Simulation summary

Calculations on wurtzite Al0.75Sc0.25N with La on 16.7% of the cation sites ((0001) film at -2% biaxial strain, one quasi-random Al28Sc12La8N48 cell) with r²SCAN+rVV10 yield an effective coordination number of aluminum of 3.9, a d_mean(Al), bond length of 1.910 Å, an effective coordination number of lanthanum of 4.0, a d_mean(La), bond length of 2.332 Å, an effective coordination number of scandium of 4.0 and a d_mean(Sc), bond length of 2.094 Å.